Computed values

Ba2YFe3O8 (P4/mmm, tetragonal), (100) plane strained biaxially by -0.75% / DFT (PBEsol) / net spin moment: 0.75 Bohr magnetons per atom
ordered Si0.5Ge0.4Sn0.1 (Imm2, orthorhombic), uniaxially strained by +1.2% along [001] / HSE06 hybrid DFT / a-axis length: 3.968 Å / cell length b: 3.973 Å / unit-cell parameter c: 28.58 Å / ρ: 4.051 g cm⁻³ / mean nearest-neighbour distance: 2.425 Å / shortest Si–X distance (X in the first shell): 2.384 Å
Co4Al2Si3Ge (Cm), at 10 GPa / PET-OMat-S (machine-learned potential) / average volume per atom: 12.1 A^3/atom
CS2 (P42/mnm, tetragonal), under biaxial strain of +2.25% in the (001) plane, other dimensions fixed / HSE06+D3 / lowest Γ-point phonon frequency excluding acoustic modes (imaginary reported as negative): 32.97 cm-1